Simulation summary

diamond cubic silicon [Fd-3m], point defect Mo_Si, neutral, 2 unpaired electrons by r²SCAN -> on-site force constant of Mo (in any direction) 13.7 eV/Å²
cubic boron nitride, point defect Mo_B, charge +1, 2 unpaired electrons by HSE06 (remark: from a small supercell, whose images affect the defect strongly) -> on-site force constant of Mo (in any direction) 38.0 eV/Å²
4H-silicon carbide [P6₃mc], point defect Moᵢ, 4H polytype, neutral by r²SCAN -> on-site force constant of Mo (softest direction) 25.4 eV/Å², on-site force constant of Mo (intermediate direction) 49.5 eV/Å², on-site force constant of Mo (stiffest direction) 49.5 eV/Å²
C (carbon) [Fd-3m], point defect Mo_C, charge -1, 1 unpaired electron by r²SCAN (remark: rough, as its electronic state depends on the k-points; the force constants are rough) -> on-site force constant of Mo (softest direction) 40.3 eV/Å², on-site force constant of Mo (intermediate direction) 40.6 eV/Å², on-site force constant of Mo (stiffest direction) 47.6 eV/Å²
alpha-aluminum oxide [R-3c], point defect Mo_Al, charge +3 by GGA-PBEsol -> on-site force constant of Mo (softest direction) 36.1 eV/Å², on-site force constant of Mo (intermediate direction) 42.2 eV/Å², on-site force constant of Mo (stiffest direction) 42.2 eV/Å²
monoclinic hafnia, point defect Mo_Hf, charge +2 by GGA-PBEsol -> on-site force constant of Mo (softest direction) 31.0 eV/Å², on-site force constant of Mo (intermediate direction) 32.5 eV/Å², on-site force constant of Mo (stiffest direction) 35.3 eV/Å²
zinc-blende BP [F-43m], Mo on B's site, charge +1, 2 unpaired electrons by HSE06 (remark: from a small supercell, whose images affect the defect strongly) -> on-site force constant of Mo (in any direction) 22.2 eV/Å²